Calculated properties

crystal; space group; system; functional; surface energy γ [J m-2]
Ti4CdN3; P63/mmc; (10-11) facet; r2SCAN; 1.89
BiCoTi; F-43m; (210) facet, spin polarisation off; r2SCAN+rVV10; 1.99
Ni12Fe17; I-43m; (110) facet; r2SCAN; 2.21
GaCd2LiS4; I-42m; (102) facet; r2SCAN+rVV10; 0.64